We ran r2SCAN on Ni5CuZn6 in #65 and found that its plasma energy ħω_p is 6.02 eV, its rms electron group velocity at E_F is 5.79 ×10⁵ m/s, its figure of merit ρ_0λ is 8.67 ×10⁻¹⁶ Ω m², its ħω_p,min is 5.07 eV, its maximum plasma energy ħω_p is 6.59 eV and its best-axis ρλ is 7.31 ×10⁻¹⁶ Ω m².
We ran r2SCAN on NbPd2Pt5 in #139 and found that its plasma energy ħω_p is 3.54 eV, its rms electron group velocity at E_F is 2.63 ×10⁵ m/s, its figure of merit ρ_0λ is 12.9 ×10⁻¹⁶ Ω m², its ħω_p,min is 2.65 eV, its maximum plasma energy ħω_p is 3.91 eV and its best-axis ρλ is 11.1 ×10⁻¹⁶ Ω m².
We ran r2SCAN on Hf2ZrNi4As4 in #6 and found that its plasma energy ħω_p is 1.06 eV, its rms electron group velocity at E_F is 2.20 ×10⁵ m/s, its figure of merit ρ_0λ is 104 ×10⁻¹⁶ Ω m², its ħω_p,min is 0.76 eV, its maximum plasma energy ħω_p is 1.27 eV and its best-axis ρλ is 71.1 ×10⁻¹⁶ Ω m².
We ran r2SCAN on Ce2Cr2Si2C in C2/m and found that its plasma energy ħω_p is 1.24 eV, its rms electron group velocity at E_F is 1.13 ×10⁵ m/s, its figure of merit ρ_0λ is 39.9 ×10⁻¹⁶ Ω m², its ħω_p,min is 0.94 eV, its maximum plasma energy ħω_p is 1.51 eV and its best-axis ρλ is 27.9 ×10⁻¹⁶ Ω m².
We ran r2SCAN on TiNb3Ir4 in #123 and found that its plasma energy ħω_p is 5.85 eV, its rms electron group velocity at E_F is 5.39 ×10⁵ m/s, its figure of merit ρ_0λ is 8.62 ×10⁻¹⁶ Ω m², its ħω_p,min is 4.48 eV, its maximum plasma energy ħω_p is 6.43 eV and its best-axis ρλ is 7.16 ×10⁻¹⁶ Ω m².
We ran r2SCAN on Mg4PtSi2 in #166 and found that its plasma energy ħω_p is 4.56 eV, its rms electron group velocity at E_F is 6.59 ×10⁵ m/s, its figure of merit ρ_0λ is 16.2 ×10⁻¹⁶ Ω m², its ħω_p,min is 3.99 eV, its maximum plasma energy ħω_p is 4.81 eV and its best-axis ρλ is 14.9 ×10⁻¹⁶ Ω m².
When Sr2NiZn2 in #12 is calculated with r2SCAN, the plasma energy ħω_p is 3.19 eV, the rms electron group velocity at E_F is 3.81 ×10⁵ m/s, the figure of merit ρ_0λ is 20.3 ×10⁻¹⁶ Ω m², the ħω_p,min is 2.62 eV, the maximum plasma energy ħω_p is 3.62 eV and the best-axis ρλ is 16.1 ×10⁻¹⁶ Ω m².
When CoNi2Pt9 in #123 is calculated with r2SCAN, the plasma energy ħω_p is 5.71 eV, the rms electron group velocity at E_F is 3.95 ×10⁵ m/s, the figure of merit ρ_0λ is 7.00 ×10⁻¹⁶ Ω m², the ħω_p,min is 5.42 eV, the maximum plasma energy ħω_p is 5.85 eV and the best-axis ρλ is 6.62 ×10⁻¹⁶ Ω m².